{"formula": "Ti₂CN", "sg": "P-3m1, No. 164", "xc": "DFT-LDA", "volume [Å³/atom]": 9.4}